Computed values

According to RPBE, Ca2MgPd2 (space group Immm, no. 71) has a cell length a of 4.3957 Å, a length of lattice vector b of 6.0339 Å and a unit-cell parameter c of 9.078 Å.
According to r²SCAN+rVV10, wurtzite ZnO with Cd on 25% of the cation sites ((0001) film at -2% biaxial strain, one quasi-random Zn36Cd12O48 cell) (remark: not checked against measurements) has a cell length a of 3.253 Å and a c lattice parameter of 5.427 Å.